We ran rev-vdW-DF2 on SiIN(C(CH3)(NCH(CH3)2))(CH(CH3)2) adsorbed on Ni-terminated δ-Ni2Si(100) (axes b < a < c) (remark: this method missed its lab check) and found that its formation energy (against CH4(g), NH3(g), SiH4(g), HI(g) and H2(g)) is 2.83 eV.